Calculated properties

[DFT (PBEsol)] AuScY2 in Imm2, #44: E_f = -0.43 eV atom⁻¹